First-principles data

amorphous multicomponent oxide with In, Ga and Zn cations in a mole ratio of 3:1:2, O atom (neighbours Ga at 1.85 Å (which has 4 O), Zn at 2.04 Å (4 O), In at 2.19 Å (6 O)), melt-quench model no. 1, without defects by r²SCAN ΔSCF (remark: not checked against measurements; a learned potential made the glass) => core-level O 1s binding-energy shift (relative to its element's mean in the defect-free film) -0.17 eV
zinc-blende GaAs (F-43m), O-on-As substitution, charge state +1 by r²SCAN => displacement of O from the lattice site 0.49 Å